Simulation summary

freestanding ZrO<sub>2</sub> membrane with (001) faces and 6 cation layers, derived from the monoclinic P21/c polymorph, 2×1 cell, bare, 2 La on Zr sites and 1 O vacancy per 54 Å² cell, dopants in the middle layers by r2SCAN+rVV10 (remark: not checked against measurements; the doped film is only metastable) -> mean change on doping in the bond vectors of cation layer 1 (counted from the surface, mean of both faces) 0.17 Å, mean change on doping in the bond vectors of cation layer 2 (counted from the surface, mean of both faces) 0.33 Å, mean change on doping in the bond vectors of cation layer 3 (counted from the surface, mean of both faces) 0.42 Å
substrate-free ZrO<sub>2</sub> film with a thickness of 6 cation layers, cut parallel to the (111) plane of the polar Pca21 crystal, polar axis c, 1 OH⁻ on the positive face and 1 H⁺ on the negative face, with 2 Y for Zr and 1 O vacancy per 46 Å² cell, dopants in the outermost cation layer at the negative face by r2SCAN+rVV10 (remark: not checked against measurements; includes a lasting rearrangement of the host) -> mean change on doping in the bond vectors of cation layer 1 (counted from the polarization's positive face) 0.00 Å, mean change on doping in the bond vectors of cation layer 2 (counted from the polarization's positive face) 0.00 Å, mean change on doping in the bond vectors of cation layer 3 (counted from the polarization's positive face) 0.01 Å, mean change on doping in the bond vectors of cation layer 4 (counted from the polarization's positive face) 0.02 Å, mean change on doping in the bond vectors of cation layer 5 (counted from the polarization's positive face) 0.11 Å, mean change on doping in the bond vectors of cation layer 6 (counted from the polarization's positive face) 0.63 Å
free-standing (101) slab of tetragonal (P42/nmc) Hf<sub>0.5</sub>Zr<sub>0.5</sub>O<sub>2</sub> with 6 cation layers, indexed on a 3.6 × 3.6 × 5.2 Å cell, Hf and Zr in alternate planes, bare, doped with 1 Ti for Hf per 45 Å² cell, dopants in the outermost cation layer by r2SCAN+rVV10 (remark: not checked against measurements; the doped film is only metastable) -> mean change on doping in the bond vectors of cation layer 1 (counted from the face near the dopants) 0.44 Å, mean change on doping in the bond vectors of cation layer 2 (counted from the face near the dopants) 0.26 Å, mean change on doping in the bond vectors of cation layer 3 (counted from the face near the dopants) 0.11 Å, mean change on doping in the bond vectors of cation layer 4 (counted from the face near the dopants) 0.03 Å, mean change on doping in the bond vectors of cation layer 5 (counted from the face near the dopants) 0.01 Å, mean change on doping in the bond vectors of cation layer 6 (counted from the face near the dopants) 0.02 Å
unsupported (101) thin film of I41/amd anatase TiO<sub>2</sub> with a thickness of 6 metal-atom layers, p(2×1), clean surfaces, 1 Si on Ti sites per 39 Å², dopants in the central layers by r2SCAN+rVV10 (remark: not checked against measurements) -> mean change on doping in the bond vectors of cation layer 1 (counted from the surface, mean of both faces) 0.01 Å, mean change on doping in the bond vectors of cation layer 2 (counted from the surface, mean of both faces) 0.04 Å, mean change on doping in the bond vectors of cation layer 3 (counted from the surface, mean of both faces) 0.08 Å